Formula  Case  Functional  Remark  Arrhenius activation energy of desorption of the gaseous product (250 °C) [eV]  Log10 of the rate constant of desorption of the gaseous product in s⁻¹ (250 °C)
a-SiO2 (4.1 OH/nm²)  reaction O-H* + Ir(acac)3 → O-Ir(acac)2* + Hacac (Ir(acac)3 = tris(acetylacetonato)iridium) at a full inhibitor layer of (dimethylamino)trimethylsilane (bound by SiMe3(NMe2) + H* → SiC3H9* + C2H7N; 2.8 per nm²), less one molecule per cell,, surface cell area 1.45 nm², p = 10 Pa  transition-state theory on ωB97M-V//r2SCAN+rVV10  not checked against measurements; one patch of a glass that a learned potential made; the slab has a lower form; with estimated vibrations  1.13  6.9